orthorhombic ZrTiIr (Imma), -1% (001) biaxial strain by PBEsol+DMFT → long-time d-shell moment in the paramagnet (maximum over sites) 0.118 Bohr magnetons, highest instantaneous on-site magnetic moment of the d electrons 1.603 Bohr magnetons, quasiparticle mass renormalization 1.078
Mn2S3 (R-3c), at 6 GPa by PBEsol+DMFT → long-time d-shell moment in the paramagnet (maximum over sites) 1.562 Bohr magnetons, highest instantaneous on-site magnetic moment of the d electrons 2.357 Bohr magnetons, quasiparticle mass renormalization 3.264
tetragonal Sr₂Ag₂MnO₂Se₂ (I4/mmm) by PBEsol+DMFT → long-time d-shell moment in the paramagnet (maximum over sites) 4.678 Bohr magnetons, highest instantaneous on-site magnetic moment of the d electrons 4.710 Bohr magnetons
1T-VS2 (P-3m1), at 3 GPa by PBEsol+DMFT → long-time d-shell moment in the paramagnet (maximum over sites) 0.318 Bohr magnetons, highest instantaneous on-site magnetic moment of the d electrons 1.814 Bohr magnetons, quasiparticle mass renormalization 1.331
orthorhombic Ni₃Fe (Pmmn), (001) biaxial strain, ε∥ = -3%, ε⊥ = 0 by PBEsol+DMFT → long-time d-shell moment in the paramagnet (maximum over sites) 2.243 Bohr magnetons, highest instantaneous on-site magnetic moment of the d electrons 2.576 Bohr magnetons
tetragonal TiZnBi (I4/mmm) by PBEsol+DMFT → long-time d-shell moment in the paramagnet (maximum over sites) 0.350 Bohr magnetons, highest instantaneous on-site magnetic moment of the d electrons 1.703 Bohr magnetons, quasiparticle mass renormalization 1.323
Ti3Rh6Fe2Ni (C2/m) by PBEsol+DMFT → long-time d-shell moment in the paramagnet (maximum over sites) 2.089 Bohr magnetons, highest instantaneous on-site magnetic moment of the d electrons 2.500 Bohr magnetons
B2 TiRu (Pm-3m), uniaxial strain ε = -0.5% along [111] by PBEsol+DMFT → long-time d-shell moment in the paramagnet (maximum over sites) 0.049 Bohr magnetons, highest instantaneous on-site magnetic moment of the d electrons 1.555 Bohr magnetons, quasiparticle mass renormalization 1.113
trigonal Co₂Ga₂Ge (P-3m1), +2% (0001) biaxial strain by PBEsol+DMFT → long-time d-shell moment in the paramagnet (maximum over sites) 0.165 Bohr magnetons, highest instantaneous on-site magnetic moment of the d electrons 1.376 Bohr magnetons, quasiparticle mass renormalization 1.361
rhombohedral CoCu (R-3m), at 10 gigapascals by PBEsol+DMFT → long-time d-shell moment in the paramagnet (maximum over sites) 0.903 Bohr magnetons, highest instantaneous on-site magnetic moment of the d electrons 1.612 Bohr magnetons, quasiparticle mass renormalization 2.595
monoclinic MgNi₂O₃ (C2/m) by PBEsol+DMFT → long-time d-shell moment in the paramagnet (maximum over sites) 1.890 Bohr magnetons, highest instantaneous on-site magnetic moment of the d electrons 1.917 Bohr magnetons
orthorhombic W₂VSnS₈ (Imm2), -2.25% (010) biaxial strain by PBEsol+DMFT → long-time d-shell moment in the paramagnet (maximum over sites) 0.964 Bohr magnetons, highest instantaneous on-site magnetic moment of the d electrons 1.946 Bohr magnetons, quasiparticle mass renormalization 2.136
orthorhombic PtAu₂Fe₄ (Cmmm) by PBEsol+DMFT → long-time d-shell moment in the paramagnet (maximum over sites) 2.301 Bohr magnetons, highest instantaneous on-site magnetic moment of the d electrons 2.620 Bohr magnetons
Ti2ZrMoS8 (P2/m), -2.25% uniaxial strain along [100], other dimensions held by PBEsol+DMFT → long-time d-shell moment in the paramagnet (maximum over sites) 0.633 Bohr magnetons, highest instantaneous on-site magnetic moment of the d electrons 1.906 Bohr magnetons, quasiparticle mass renormalization 1.402
tetragonal SrNiMnGe₂ (I-4m2), -1.5% (110) biaxial strain by PBEsol+DMFT → long-time d-shell moment in the paramagnet (maximum over sites) 2.410 Bohr magnetons, highest instantaneous on-site magnetic moment of the d electrons 2.910 Bohr magnetons
tetragonal Ti₂MnCdC (I4/mmm), keeping the Sc₂MnCdC lattice by PBEsol+DMFT → long-time d-shell moment in the paramagnet (maximum over sites) 2.617 Bohr magnetons, highest instantaneous on-site magnetic moment of the d electrons 3.078 Bohr magnetons